Calculations on bulk GaAs (F-43m) in which 3.12% of the arsenic sites are occupied by chlorine (impurity density 6.9×10²⁰ cm⁻³) (periodically arranged neutral dopants, cell fixed to the undoped r2SCAN one, site point group mm2, spin-orbit interaction omitted) with HSE06 on r2SCAN geometries (remark: not checked against measurements) yield an energy separation of the L valley from the lowest conduction band minimum in the undoped crystal of 0.411 eV and a change from undoped to doped in the band-edge-referenced energy of the L conduction valley of -0.101 eV.

Calculations on a single Ag adatom on Ru(10-10) with transition-state theory on PBEsol (remark: the same calculation in r2SCAN+rVV10 missed its lab check on barriers) yield a single-path hopping rate in the most favorable direction at 25 °C of 6e+09 s⁻¹, a single-path hopping rate in the most favorable direction at 100 °C of 2.2e+10 s⁻¹ and a single-path hopping rate in the most favorable direction at 250 °C of 9.4e+10 s⁻¹.

Calculations on dissolved Os in TaN (P-62m) (rich limits set by the pure elements or spontaneous vacancies, ignoring other compounds) with optB86b-vdW on r2SCAN geometries (remark: not checked against measurements; may not be converged with the cell's size; this route is in doubt) yield a Ta-rich equilibrium activation enthalpy of interstitial diffusion, with its most stable site as the zero of energy of 7.14 eV and a N-rich equilibrium activation enthalpy of interstitial diffusion, with its most stable site as the zero of energy of 9.82 eV.

Calculations on Ga on Zn's site next to N on O's site in wurtzite ZnO (P63mc) (charge +1, spin 1/2, about Cs symmetry, nucleus: Ga with 3 O at 1.87 to 1.88 Å and 1 N at 1.89 Å, part of the defect, 1.89 Å from the atom with the most spin) with hybrid DFT (HSE06) (remark: the isotropic part lacks core polarization) yield a ⁶⁹Ga A-tensor eigenvalue of least magnitude of -110 MHz, an intermediate-magnitude principal value of the ⁶⁹Ga hyperfine tensor of -117 MHz and a ⁶⁹Ga A-tensor eigenvalue of largest magnitude of -118 MHz.

With PBEsol + Landauer transport, we obtain for Al replacing Ti at the (101) twin boundary of C54-type TiSi₂ (areal solute density 1.24 atoms/nm², lattice parameters ordered a < b < c) (remark: the same calculation in r2SCAN missed its lab check on pure metals' clean boundaries; may not be converged) a RA_doped − RA_clean of 0.187 fΩ m², a specific resistance of 1.16 fΩ m², a ⟨R⟩, average electron reflection probability of 42.7 % and a Landauer conductance per unit cross-sectional area of 0.3686 ×10¹⁵ S/m².

With DFT (r2SCAN), we obtain for a Ge dangling bond (backed by three O) with added F near the interface of GeO2 on Ge(110) (2.0 Å into the amorphous GeO2 from interface 2) (remark: one site in one model; shallow levels aren't counted; a lower structure may be missing) a charge state stable for all Fermi levels in the Ge band gap of 0.00 e.

With r2SCAN+rVV10 with PBEsol's Born charges and ε∞, we obtain for a perovskite-type BaTiO₃/BaZrO₃ superlattice with (111) interfaces (2 and 2 cation planes in turn, stress-free, space group Cm, pseudocubic axes a ≤ b ≤ c, single domain at 0 K and fixed strain) (remark: this method missed its lab check; functionals disagree on whether it's polar; the cell is polar, so this may be a frozen ferroelectric's response) a ⟨ε_s⟩ of 255, a static k value (out of plane) of 104, an ε_s along a of 338, a total (electronic + ionic) dielectric constant along b of 338 and a static ε_r along c of 90.6.

Calculations on polar orthorhombic HfO₂ (space group Pca2_1) with 9.38% of the cations replaced by Y and 9.38% by V (stress-free cell, one SQS of composition Hf₂₆Y₃V₃O₆₄, uniform +P to -P reversal, polar ↔ spacer layers) with DFT (PBEsol) (remark: not checked against measurements; another path to the same state is lower) yield a polarization reversal barrier of 50.4 meV per formula unit.

With HSE06-D3(BJ)//r2SCAN+rVV10, we obtain for the reaction O-H* + ZnEt2 → O-ZnEt* + C2H6 (first ligand exchange) on Ge(100)-(2×1) with OH-Ge-Ge-H dimers, all oriented the same way along the row (1.28 nm² slab cell) (remark: not checked against measurements) an adsorption energy before reaction, E(adsorbed) − E(separated) of -0.83 eV, a reaction energy ΔE, separated reactants → separated products of -1.42 eV, a reaction energy ΔE, separated reactants → adsorbed products (before desorption) of -1.59 eV and a product desorption energy of 0.17 eV.

Calculations on the recoil ejection of HfF from the surface of hydroxylated monoclinic HfO₂(1̄11) surface carrying 2.3 terminal and 2.3 bridging OH per nm², modified by F substitution of OH at 3.1 per nm² (outward-normal kick to the whole HfF group incl. shared ligands, 6 Hf-O and 1 F-Hf bonds to the surface, Hf 2.66 Å below the highest atom, 1.31 nm² cell, 0 K, one trajectory, 22.49 eV recoil, departing fragment = kicked atoms plus ligands that stayed on them, minus any that broke away) with r2SCAN molecular dynamics (remark: may be off, as the trajectory didn't conserve energy well) yield a maximum restoring force on the departing fragment of 6.44 eV/Å and a rise of the departing fragment at the greatest force of 0.87 angstrom.

With r2SCAN on HSE06 geometries, we obtain for the C–F complex (CSi–FC) in 4H-CSi (4H polytype, charge +2, spin 1/2, on the hexagonal site of Si and the quasi-cubic site of C, about Cs symmetry, nucleus: Si with 4 C at 1.89 to 1.97 Å, 3.16 Å from the atom with the most spin) an atomic spin population (Voronoi partitioning) of 0.037 electrons.

With rev-vdW-DF2, we obtain for an ordered monolayer of the alkyne C12H5F17 (R-C≡CH → RCC* + ½ H2, R = 1H,1H,2H,2H-perfluorodecyl) on bare RuAl(110) (2.66 molecules per nm², 1 per cell) (remark: not checked against measurements; r2SCAN+rVV10's magnetism here may be an artefact) a SAM formation energy per molecule vs the unfunctionalized surface and gas-phase precursor (negative if exothermic) of -2.98 eV, an areal reaction energy ΔE/A (uncoated surface and gas as reference, ΔE < 0 favorable) of -7.9 eV/nm² and a work function of the bare surface of 4.94 eV.

Calculations on yttrium-doped tetragonal HfO₂ (space group P42/nmc) with Y on 6.25% of its cation sites and compensating vacancies on 1.56% of its O sites (ε_xx = ε_yy = +3% referred to the polar phase's (001) plane, this phase's own lowest-energy orientation, one SQS realization, Hf₃₀Y₂O₆₃) with HSE06 on r2SCAN+rVV10 geometries (remark: not checked against measurements; the tetragonal cell is distorted, and is tetragonal only on average) yield an offset of the highest occupied level from that of the polar Pca2_1 film, aligned at the anions of -0.08 eV and a conduction band edge relative to that of the polar Pca21 film, with levels aligned at the anions of 1.06 eV.

With HSE06 on r2SCAN+rVV10 geometries, we obtain for wurtzite AlN co-doped with Si on 4.17% of cation sites and C on 4.17% of anion sites (0 GPa, one Al₄₆Si₂C₂N₄₆ quasirandom supercell, spatially uniform +P to −P switching through P6_3/mmc) (remark: not checked against measurements) a polarization reversal barrier of 244.9 meV per formula unit.

Calculations on the Zn–vacancy complex (ZnGa–VP) in GaP (charge-state-specific ground-state geometry) with DD-r2SCAN (remark: not checked against measurements) yield a (+2/0) transition level above the valence band of 0.44 eV, a pressure coefficient of ε(+2/0) − E_V of -79 meV/GPa and a pressure coefficient of the (+2/0) transition level relative to the conduction band, as depth below the CBM of 61 meV/GPa.

With a mean-field microkinetic model on r2SCAN+rVV10//rev-vdW-DF2 (worse than guessing on published processes), we obtain for the WBr₅/Si₂H₆ thermal ALD process for W on W(110) (doses: 10 Pa for 2 s then 100 Pa for 10 s, with 5 s purges) (remark: this model missed its lab check; no growth of W; that may be false, as this functional puts deposition too far uphill; a gap in growth may be false, as a full layer can jam in the model) a net W gain per ALD cycle at a substrate temperature of 200 °C of 0.00 atoms/nm².

Calculations on Cl_i in a-In-Zn-O (In:Zn = 5:1) with DD-PBE0 (remark: a learned potential made the glass; not checked against measurements; a lower hop is often missed; one hop doesn't show how mobile it is) yield a standard deviation across sites of the lowest single-hop activation energy of Cl, charge -1 of 0.75 eV.

Calculations on Ti on B's site in BN (F-43m) (charge 0, spin 1/2, about D2d symmetry, nucleus: N with 4 B at 1.54 to 1.57 Å, 3.99 Å from the atom with the most spin, mean of 8 alike) with DD-PBE0 on HSE06 geometries yield a ¹⁴N Fermi contact hyperfine constant of 0.91 MHz, a nitrogen-14 anisotropic hyperfine parameter (A∥ − a)/2 of 0.14 MHz, an e²Qq/h (¹⁴N) of -0.43 MHz and an atomic spin population (Voronoi partitioning) of 0.001 electrons.

Calculations on Tc incorporated on the Ga sublattice in CuAu-type InGaAs2 (In and Ga in alternate (001) planes (the real alloy is mostly random), charge 0, atom: Ga with 4 As at 2.48 to 2.50 Å, 4.1 Å from the defect) with r2SCAN ΔSCF (remark: such values missed their lab check, which had only other elements; one k-point can split like atoms by about 0.3 eV) yield a change in gallium 2p binding energy from its perfect-crystal value of -0.12 eV, an initial-state contribution to the Ga 2p core-level shift relative to the perfect crystal of -0.05 eV and a ΔE_B(Ga 2p) due to final-state effects (vs. the pristine host) of -0.07 eV.

With r2SCAN with semicore states, we obtain for an O atom (bonded to 2 Ga and 1 Zn at 1.85 to 2.05 Å) in non-crystalline Ga-Zn oxide of metal composition Ga:Zn = 2:1 (quenched structure 3, no defects) (remark: such values missed their lab check; a learned potential made the glass; the sign means little, as η is near 1) a ¹⁷O quadrupole coupling constant (C_Q) of -4.77 MHz.

With hybrid DFT (HSE06), we obtain for the Ca–Mg complex (CaGa–MgGa) in GaN (charge-state-specific ground-state geometry) (remark: not checked against measurements) a formation energy relative to the unstrained crystal at -1.5% hydrostatic volume strain, defect charge 0 of 268 meV, a formation energy relative to the unstrained crystal at +1.5% hydrostatic volume strain, defect charge 0 of -267 meV, a strain-induced shift in formation energy under -2% in-plane biaxial strain on (001), charge state q = 0 of 628 meV, a strain-induced shift in formation energy under +2% in-plane biaxial strain on (001), charge state q = 0 of -705 meV, a change in defect formation energy at -1% strain under uniaxial stress along [100] for charge state 0, most favorable orientation of 103 meV and a change in defect formation energy at +1% strain under uniaxial stress along [100] for charge state 0, most favorable orientation of -124 meV.

Calculations on the recoil ejection of NH3 from the surface of initially clean TiN(100) with 16.8 H atoms added per nm² (1.636 eV center-of-mass recoil of NH₃ along the outward normal, with its N atom 0.49 Å below the highest atom and 1 N-Ti bond to the substrate, cell area 0.71 nm², T = 0 K, one trajectory) with r2SCAN molecular dynamics (remark: may be off, as the trajectory didn't conserve energy well) yield a max. displacement in the slab as the NH₃ group gets clear of 0.17 angstrom.

Calculations on a surface Si atom (bonded to N and 2 Si, and to O of the adsorbate; 1.6 Å below the adsorbate-free surface's top heavy atom) beside reacted N2O (split into N2 (with no bond to the surface) and O (on Si)) on (NH₂ + H)/Si(100)-(2×1) (one pair per dimer, all NH₂ on one side of the row) (at a coverage of 0.85/nm²) with r2SCAN on r2SCAN+rVV10 geometries (remark: other products may be lower) yield a ground-state Bader charge of Si of 1.68 e and a Bader charge on core-ionised Si, counting the hole's positive charge of 0.82 e.

Calculations on the recoil ejection of Si(NH3) from the surface of β-Si₃N₄(0001) with 6.0 NH₂ and 6.0 NH per nm², after adding 0.7 HCl per nm² (Si(NH₃) launched as a whole with 33.18 eV along the outward normal, its Si having 3 bonds to surface N and lying 2.70 Å below the outermost atom, 1.50 nm² surface cell, T = 0 K, single trajectory) with r2SCAN molecular dynamics yield a potential energy gained by the system at time 4.5 fs of 2.52 eV, a potential energy gained by the system at time 9 fs of 6.56 eV, a potential energy gained by the system at time 14.26 fs of 10.38 eV, a potential energy gained by the system at time 19.35 fs of 12.61 eV, a potential energy gained by the system at time 25.39 fs of 13.70 eV and a potential energy gained by the system at time 31.32 fs of 14.24 eV.